According to MACE-MPA-0 (machine-learned potential), Sc2CoGa (Fm-3m) (remark: not the ground state) has a formation energy per atom of -0.46 eV per atom.

At the DFT (PBEsol) level, P incorporated on the C sublattice in a sheet of CoC4N2H4Cl2 (site fraction 1/8) shows a net spin magnetization integrated over the cell of 3 Bohr magnetons and a maximum local spin moment of 1.043 Bohr magnetons.